First-principles data

DFT-HSE06 gives HfNb$_3$Ta$_2$C$_6$ [P3m1, no. 156] (remark: doubtful: it includes the strain energy of another functional's geometry) a formation energy of -0.78 eV/atom.

MACE-MPA-0 (machine-learned potential) predicts that SnTl$_2$ZnAs$_4$ [I$\bar{4}$2m, no. 121] has a lowest optical phonon at the zone centre (negative if imaginary) of 37.51 cm⁻¹.

revM11 predicts that isokite (MgCaPO$_4$F) (under +3.38% shear between [100] and [010]) has a calculated band gap of 13.56 eV.

DFT-PBEsol gives RhLaSi [P4/nmm, no. 129] a lowest optical phonon at the zone centre (negative if imaginary) of 96.00 cm⁻¹.

DFT-PBEsol predicts that monoclinic In2GaAlAs2P2 [Cm, monoclinic] has a highest zone-centre vibration of the computed cell of 399.8 cm⁻¹ and an energy of mixing from In2GaAlAs4 and In2GaAlP4 in the Cm structure of 4.868 meV/atom.

WC predicts that Ti2N2O [I4/mmm] has a formation energy of -2.26 eV/atom.

DFT (LDA) predicts that AlLaLi$_2$O$_4$ [I$\bar{4}$2m, no. 121] has a static dielectric constant of 13.3.

DFT-r2SCAN gives LiGeNO [Pmmn, no. 59] (remark: without LO-TO splitting) a highest zone-center phonon of 768 cm-1.

DFT-r2SCAN predicts that Ag$_5$Pd [Cmmm, no. 65] (+2.4% (100) biaxial strain) (remark: without LO-TO splitting) has a highest zone-center phonon of 165 cm-1.

DFT-PBEsol predicts that PtPd$_2$Cs$_2$Se$_4$ [Fmmm, no. 69] (-1.5% (010) biaxial strain) (remark: doubtful) has a mean electronic relative permittivity of 7.418 and a long-wavelength refractive index (mean over directions) of 2.724.

DFT-r2SCAN gives SrBa$_2$Cl$_6$ [P$\bar{6}$2m, no. 189] (under +1.5% shear between [1$\bar{1}$00] and [0001]) a mean distance to the nearest neighbour of 3.104 Å, a shortest distance from Sr to its first shell of neighbours of 2.988 Å and a longest distance from Sr to its first shell of neighbours of 3.269 Å.

HISS predicts that Sr3VPO8 [R3m] has a bulk modulus of 94 GPa.